Calculated properties

4H-SiC (P6_3mc), nitrogen-magnesium pair (NC–MgSi), 4H polytype, charge 0, spin 1/2, on the hexagonal site of C and the quasi-cubic site of Si, about C1 symmetry, nucleus: Si with 4 C at 1.85 to 1.88 Å, 1.85 Å from the atom with the most spin, mean of 2 alike by DD-PBE0 on HSE06 geometries -> net unpaired spin inside the atomic Voronoi polyhedron 0.006 electrons
polar orthorhombic HfO2 (Pca2_1), magnesium-carbon pair (MgHf–CO), charge +1, spin 1/2, on the O site with 3 Hf at a mean 2.10 Å, about C1 symmetry, nucleus: Mg with 6 O at 1.96 to 2.34 Å and 1 C at 2.22 Å, part of the defect, 2.22 Å from the atom with the most spin by hybrid DFT (HSE06) (remark: the electron may be partly the host's own) -> net unpaired spin inside the atomic Voronoi polyhedron 0.022 electrons, spin-up minus spin-down p occupation in the atom's PAW sphere 0.002 electrons, atomic d spin population ρ_d (PAW sphere) 0.004 electrons